Simulation summary

Compound & Space group & Functional & Remark & ΔH$_{mix}$ relative to LaAsO$_4$ (I41/amd) and ScAsO$_4$ (I41/amd) [meV per atom] \\
\hline
LaScAs$_2$O$_8$ & No. 119 & r²SCAN & doubtful: it includes the strain energy of another functional's geometry & 72.06 \\